At the r2SCAN+D3(BJ) level, HI3 (P2_1/m) (remark: doubtful) shows an electron effective mass of 0.78 electron masses.
According to HSE06, Ti5Mo3C2N2 (C2) has a calculated band gap of 0.00 eV.
At the PBEsol level, Pt2Ga (P63/mmc) (remark: without LO-TO splitting) shows a highest zone-center phonon of 226 cm⁻¹.
According to r2SCAN, LaAg6Si2 (P4/mmm) has a formation energy of -0.23 eV per atom.
At the PBEsol level, Al5Sb4As (R-3m) (remark: without LO-TO splitting) shows a highest zone-center phonon of 274 cm⁻¹.
According to r2SCAN+D3(BJ), C32H22Br2O2 (P-1) (at 2 GPa) has a density of 1.903 g/cm³, a mean distance to the nearest neighbour of 1.178 Å, a shortest distance from O to its first shell of neighbours of 1.207 Å, a longest distance from O to its first shell of neighbours of 1.207 Å and a change in volume of -11.36 %.
According to vdW-DF2, C4N5S3 (P-1) has a calculated band gap of 0.00 eV.
According to HSE06, NiVO4 (C2/m) (remark: doubtful: it includes the strain energy of another functional's geometry) has a formation energy of -1.77 eV per atom.
According to MACE-MPA-0 (machine-learned potential), CdB2GeO6 (R-3) has a volume of 10.1 Å³ per atom.
At the r2SCAN level, V2Fe (I4/mmm) (remark: doubtful) shows a magnetic moment of 0.09 μB per atom.
According to PBEsol+D3(BJ)+U+SOC, Cs2Eu2AsSb (P4mm) has a hole mass (harmonic mean over directions) of 0.933 m_e, a largest spin moment on one atom of 6.721 μB and a largest orbital moment on one atom, in size of 0.024 μB.
According to r2SCAN, Fe5Zn4Si (P4/mmm) has a density of states within about 0.2 eV of the Fermi level of 0.559 states/eV per atom, a spin polarisation near the Fermi level of -51.36 % and a largest spin moment on one atom of 2.672 μB.
At the PET-OMat-S (machine-learned potential) level, TiAu5As (P4/mmm) (remark: without LO-TO splitting) shows a highest zone-center phonon of 189 cm⁻¹.
According to HSE06, Hf4ScGaN2 (P-6m2) (remark: doubtful: it includes the strain energy of another functional's geometry) has a formation energy of -1.11 eV per atom.
At the HSE06 level, MnTiF6 (P-1) (-3% biaxial strain in the (010) plane, other dimensions held) (remark: doubtful) shows a hole mass (harmonic mean over directions) of 1.873 m_e.
At the PET-OMat-S (machine-learned potential) level, H4CoNBr3 (P6_3) shows a formation energy of -0.57 eV per atom.
According to r2SCAN, VMnCo4Ga2 (R-3m) (-1.5% (0001) biaxial strain) has a volume of 11.5 Å³ per atom.
At the HSE06+D3 level, C2H6Hg2O6Te2 (C2/c) (under 6 GPa) (remark: doubtful: two programs disagree under rVV10) shows a calculated band gap of 2.89 eV.
At the PBEsol+DMFT level, TaMoCo4Al2 (P4/mmm) ((001) plane strained biaxially by +1.5%, remaining dimensions unchanged) shows a largest lasting moment of a d shell in the paramagnet of 0.611 μB, a largest instantaneous moment of a d shell of 1.769 μB and a mass enhancement of the quasiparticles of 2.055.
At the PET-OMat-S (machine-learned potential) level, Na3PuO4 (Fmmm) (+1.2% (001) biaxial strain) shows an energy relative to the unstrained cell of 1.419 meV/atom and a mean in-plane stress, positive in tension of 1.413 GPa.
According to r2SCAN, Mn3Co4Ga (P4/mmm) has a density of 8.456 g/cm³, a mean distance to the nearest neighbour of 2.462 Å, a lattice constant a of 5.678 Å, a lattice constant c of 2.864 Å and a mean distance from the Ga site to its 8 nearest neighbours of 2.474 Å.
At the PBEsol level, LiSc2OsO6 (P2_1/c) (+1.5% (001) biaxial strain) shows a magnetic moment of 0.30 μB per atom.
At the SevenNet-0 (machine-learned potential) level, MgTi2C (R-3m) (remark: without LO-TO splitting) shows a highest zone-center phonon of 507 cm⁻¹.
According to vdW-DF-cx, Co2Cu3Au3 (P2/m) (remark: doubtful: it includes the strain energy of another functional's geometry) has a formation energy of 0.17 eV per atom.